Simulation summary

GGA-PBEsol predicts that Al3BP4 (space group P-4m2) has a formation enthalpy of -0.36 eV atom⁻¹. PET-OMAD-S (machine-learned potential) predicts that AlPt2Ge (space group Pmc21) (remark: doubtful: the cell and its end members may not have kept one structure) has a ΔE_mix vs. Pnma PtGe and Pnma PtAl of -16.83 meV per atom. PET-OMAD-S (machine-learned potential) gives ordered Ga0.8Al0.2As0.2P0.8 (space group R3m) a bulk modulus of 76 GPa. GGA-PBEsol gives Cu3Mg2Ge (space group R-3m) (remark: without LO-TO splitting) a highest-frequency Γ mode without LO–TO splitting of 308 cm⁻¹. GGA-PBEsol gives PbSnIn2 (space group I-4m2) (-1% uniaxial strain along [010]) (remark: doubtful) a mean carrier speed at the Fermi energy of 9.788 10⁵ m/s. r²SCAN predicts that TiLuGe (space group P4/nmm) has an average volume per atom of 19.8 A^3/atom. DD-r2SCANH gives ordered In0.25Al0.75P (space group R3m) a calculated lowest direct bandgap of 3.164 eV. PET-OMat-S (machine-learned potential) gives GaAg2NaCl6 (space group R3) a lowest optical phonon frequency at Γ (imaginary shown as negative) of 20.59 cm⁻¹.